First-principles data

r²SCAN predicts that InSr$_4$Ge$_3$ in Pmm2 has a 44 component of the elastic stiffness tensor in Voigt notation of 24.2 GPa, a 55 component of the elastic stiffness tensor in Voigt notation of 27.4 GPa and a 66 component of the elastic stiffness tensor in Voigt notation of 38.3 GPa. r²SCAN gives SnZn$_5$Nd$_2$ in Cmcm a 11 component of the elastic stiffness tensor in Voigt notation of 147 GPa, a 12 component of the elastic stiffness tensor in Voigt notation of 38.0 GPa, a 13 component of the elastic stiffness tensor in Voigt notation of 49.9 GPa, a 22 component of the elastic stiffness tensor in Voigt notation of 151 GPa, a 23 component of the elastic stiffness tensor in Voigt notation of 31.7 GPa and a 33 component of the elastic stiffness tensor in Voigt notation of 156 GPa. r²SCAN+rVV10 predicts that MnAgSrTe$_3$ in P2$_1$/m has a 46 component of the elastic stiffness tensor in Voigt notation of -4.3 GPa. r²SCAN+U gives orthorhombic Y₃MnO₆ in Cmc2₁, no. 36 a 44 component of the elastic stiffness tensor in Voigt notation of 67.2 GPa, a 55 component of the elastic stiffness tensor in Voigt notation of 59.3 GPa and a 66 component of the elastic stiffness tensor in Voigt notation of 42.6 GPa. r²SCAN gives MgTeO4 in P2/c a 11 component of the elastic stiffness tensor in Voigt notation of 219 GPa, a 12 component of the elastic stiffness tensor in Voigt notation of 96.5 GPa, a 13 component of the elastic stiffness tensor in Voigt notation of 95.9 GPa, a 22 component of the elastic stiffness tensor in Voigt notation of 235 GPa, a 23 component of the elastic stiffness tensor in Voigt notation of 76.5 GPa and a 33 component of the elastic stiffness tensor in Voigt notation of 311 GPa. r²SCAN+rVV10 gives SrAu2SiS4 in I222 a 44 component of the elastic stiffness tensor in Voigt notation of 5.7 GPa, a 55 component of the elastic stiffness tensor in Voigt notation of 15.1 GPa and a 66 component of the elastic stiffness tensor in Voigt notation of 10.1 GPa. r²SCAN predicts that Ru4Al3P in Pmmm has a 44 component of the elastic stiffness tensor in Voigt notation of 138 GPa, a 55 component of the elastic stiffness tensor in Voigt notation of 124 GPa and a 66 component of the elastic stiffness tensor in Voigt notation of 106 GPa. r²SCAN+rVV10 gives PtGeF$_6$ in C2/m a 46 component of the elastic stiffness tensor in Voigt notation of -16.4 GPa. r²SCAN predicts that TiMnRh6 in P4/mmm has a 11 component of the elastic stiffness tensor in Voigt notation of 425 GPa, a 12 component of the elastic stiffness tensor in Voigt notation of 92.5 GPa, a 13 component of the elastic stiffness tensor in Voigt notation of 180 GPa, a 33 component of the elastic stiffness tensor in Voigt notation of 345 GPa, a 44 component of the elastic stiffness tensor in Voigt notation of 165 GPa and a 66 component of the elastic stiffness tensor in Voigt notation of 83.1 GPa. r²SCAN+rVV10 gives monoclinic Sr₂ZnBiN in P2₁/m, no. 11 a 46 component of the elastic stiffness tensor in Voigt notation of 3.3 GPa. r²SCAN predicts that AlCo$_2$Mg$_3$La$_2$ in Cm has a 11 component of the elastic stiffness tensor in Voigt notation of 96.9 GPa, a 12 component of the elastic stiffness tensor in Voigt notation of 25.4 GPa, a 13 component of the elastic stiffness tensor in Voigt notation of 34.9 GPa, a 22 component of the elastic stiffness tensor in Voigt notation of 91.4 GPa, a 23 component of the elastic stiffness tensor in Voigt notation of 48.1 GPa and a 33 component of the elastic stiffness tensor in Voigt notation of 71.7 GPa. r²SCAN predicts that Cu$_2$Sr$_2$Si in C2/c has a 11 component of the elastic stiffness tensor in Voigt notation of 59.3 GPa, a 12 component of the elastic stiffness tensor in Voigt notation of 20.5 GPa, a 13 component of the elastic stiffness tensor in Voigt notation of 37.9 GPa, a 22 component of the elastic stiffness tensor in Voigt notation of 78.9 GPa, a 23 component of the elastic stiffness tensor in Voigt notation of 32.8 GPa and a 33 component of the elastic stiffness tensor in Voigt notation of 84.3 GPa. r²SCAN gives double perovskite OsBa$_2$LiO$_6$ a 11 component of the elastic stiffness tensor in Voigt notation of 130 GPa, a 12 component of the elastic stiffness tensor in Voigt notation of 77.9 GPa and a 44 component of the elastic stiffness tensor in Voigt notation of 66.7 GPa. r²SCAN+rVV10 predicts that Bi$_2$Sn$_2$Au$_3$ in C2/m has a 44 component of the elastic stiffness tensor in Voigt notation of 17.3 GPa, a 55 component of the elastic stiffness tensor in Voigt notation of 23.8 GPa, a 66 component of the elastic stiffness tensor in Voigt notation of 24.5 GPa, a 15 component of the elastic stiffness tensor in Voigt notation of -6.9 GPa, a 25 component of the elastic stiffness tensor in Voigt notation of 5.4 GPa and a 35 component of the elastic stiffness tensor in Voigt notation of -1.3 GPa. r²SCAN predicts that Ca2Cu2Si in C2/c has a 46 component of the elastic stiffness tensor in Voigt notation of 5.2 GPa. r²SCAN+rVV10 predicts that PbBrCl in Pnma has a 11 component of the elastic stiffness tensor in Voigt notation of 55.3 GPa, a 12 component of the elastic stiffness tensor in Voigt notation of 30.9 GPa, a 13 component of the elastic stiffness tensor in Voigt notation of 22.1 GPa, a 22 component of the elastic stiffness tensor in Voigt notation of 49.9 GPa, a 23 component of the elastic stiffness tensor in Voigt notation of 26.2 GPa and a 33 component of the elastic stiffness tensor in Voigt notation of 56.5 GPa.